DFT results

compound  method  remark  result
amorphous Ga-Sn-Zn-O (cation ratio Ga:Sn:Zn = 39:39:22)  r2SCAN+rVV10  a learned potential made the glass  isochoric specific heat capacity from harmonic phonons at 500 K 0.508 J/(g K); isochoric specific heat capacity from harmonic phonons at 600 K 0.525 J/(g K)
amorphous Hf-La-Ta-Sr-O (cation ratio Hf:La:Ta:Sr = 40:25:23:12)  r2SCAN+rVV10  a learned potential made the glass  isochoric specific heat capacity from harmonic phonons at 500 K 0.344 J/(g K); isochoric specific heat capacity from harmonic phonons at 600 K 0.354 J/(g K)
amorphous Sb57S43  r2SCAN+rVV10  a learned potential made the glass  isochoric specific heat capacity from harmonic phonons at 500 K 0.294 J/(g K); isochoric specific heat capacity from harmonic phonons at 600 K 0.295 J/(g K)
amorphous Si0.493C0.507:H (25 at.% H, ρ = 1.793 g/cm³)  r2SCAN+rVV10  a learned potential made the glass  isochoric specific heat capacity from harmonic phonons at 500 K 1.17 J/(g K); isochoric specific heat capacity from harmonic phonons at 600 K 1.26 J/(g K)
amorphous Te-Sb-Ge-Si (28 at.% Sb, 21 at.% Ge and 6 at.% Si, balance Te)  r2SCAN+rVV10  a learned potential made the glass  isochoric specific heat capacity from harmonic phonons at 100 K 0.178 J/(g K); isochoric specific heat capacity from harmonic phonons at 150 K 0.202 J/(g K); isochoric specific heat capacity from harmonic phonons at 200 K 0.213 J/(g K); isochoric specific heat capacity from harmonic phonons at 250 K 0.218 J/(g K); isochoric specific heat capacity from harmonic phonons at 300 K 0.222 J/(g K); isochoric specific heat capacity from harmonic phonons at 400 K 0.225 J/(g K)
amorphous Hf-Mg-La-O (cation ratio Hf:Mg:La = 79:16:5)  r2SCAN+rVV10  a learned potential made the glass  isochoric specific heat capacity from harmonic phonons at 500 K 0.348 J/(g K); isochoric specific heat capacity from harmonic phonons at 600 K 0.359 J/(g K)
amorphous Hf70La23Y7 oxynitride with 43% N  r2SCAN+rVV10  a learned potential made the glass  isochoric specific heat capacity from harmonic phonons at 100 K 0.124 J/(g K); isochoric specific heat capacity from harmonic phonons at 150 K 0.175 J/(g K); isochoric specific heat capacity from harmonic phonons at 200 K 0.215 J/(g K); isochoric specific heat capacity from harmonic phonons at 250 K 0.244 J/(g K); isochoric specific heat capacity from harmonic phonons at 300 K 0.265 J/(g K); isochoric specific heat capacity from harmonic phonons at 400 K 0.291 J/(g K)
amorphous Te-As-Ge (34 at.% As and 30 at.% Ge, balance Te)  r2SCAN+rVV10  a learned potential made the glass  isochoric specific heat capacity from harmonic phonons at 100 K 0.195 J/(g K); isochoric specific heat capacity from harmonic phonons at 150 K 0.228 J/(g K); isochoric specific heat capacity from harmonic phonons at 200 K 0.244 J/(g K); isochoric specific heat capacity from harmonic phonons at 250 K 0.252 J/(g K); isochoric specific heat capacity from harmonic phonons at 300 K 0.256 J/(g K); isochoric specific heat capacity from harmonic phonons at 400 K 0.261 J/(g K)
amorphous B37Si32Ca31 oxide  r2SCAN+rVV10  a learned potential made the glass  isochoric specific heat capacity from harmonic phonons at 500 K 0.993 J/(g K); isochoric specific heat capacity from harmonic phonons at 600 K 1.06 J/(g K)
amorphous Hf22.5Lu16.4Si2O29.5N29.5  r2SCAN+rVV10  a learned potential made the glass  isochoric specific heat capacity from harmonic phonons at 100 K 0.113 J/(g K); isochoric specific heat capacity from harmonic phonons at 150 K 0.160 J/(g K); isochoric specific heat capacity from harmonic phonons at 200 K 0.196 J/(g K); isochoric specific heat capacity from harmonic phonons at 250 K 0.223 J/(g K); isochoric specific heat capacity from harmonic phonons at 300 K 0.244 J/(g K); isochoric specific heat capacity from harmonic phonons at 400 K 0.270 J/(g K)
Zr-Y glass (33 at.% Y, balance Zr)  r2SCAN meta-GGA  a learned potential made the glass; some cells are partly ordered  isochoric specific heat capacity from harmonic phonons at 500 K 0.273 J/(g K); isochoric specific heat capacity from harmonic phonons at 600 K 0.274 J/(g K)
amorphous Sb48Ge12Te40  r2SCAN+rVV10  a learned potential made the glass  isochoric specific heat capacity from harmonic phonons at 500 K 0.209 J/(g K); isochoric specific heat capacity from harmonic phonons at 600 K 0.210 J/(g K)
amorphous (Si0.83Zr0.17)O2  r2SCAN+rVV10  a learned potential made the glass  isochoric specific heat capacity from harmonic phonons at 100 K 0.241 J/(g K); isochoric specific heat capacity from harmonic phonons at 150 K 0.374 J/(g K); isochoric specific heat capacity from harmonic phonons at 200 K 0.485 J/(g K); isochoric specific heat capacity from harmonic phonons at 250 K 0.577 J/(g K); isochoric specific heat capacity from harmonic phonons at 300 K 0.653 J/(g K); isochoric specific heat capacity from harmonic phonons at 400 K 0.767 J/(g K)
amorphous La-Hf-Zr-Sc-O (cation ratio La:Hf:Zr:Sc = 49:23:16:12)  r2SCAN+rVV10  a learned potential made the glass  isochoric specific heat capacity from harmonic phonons at 500 K 0.395 J/(g K); isochoric specific heat capacity from harmonic phonons at 600 K 0.405 J/(g K)
amorphous Si24.3Al13Zr3.2O29.1N30.3  r2SCAN+rVV10  a learned potential made the glass  isochoric specific heat capacity from harmonic phonons at 500 K 0.897 J/(g K); isochoric specific heat capacity from harmonic phonons at 600 K 0.955 J/(g K)
amorphous Zn39In31Zr30 oxide  r2SCAN+rVV10  a learned potential made the glass  isochoric specific heat capacity from harmonic phonons at 500 K 0.500 J/(g K); isochoric specific heat capacity from harmonic phonons at 600 K 0.513 J/(g K)